ZnInGaO4 in R3m, Sb on Ga's site, ordered model, neutral, 1e20 defects/cm³, 300 K, relaxation-time approximation by PBEsol (partly with r2SCAN force constants) + T-matrix and Boltzmann transport (remark: the same calculation in r2SCAN missed its lab check; the real, disordered material conducts heat much less well) => phonon mean free path (below which 50% of the heat is carried) 140 nm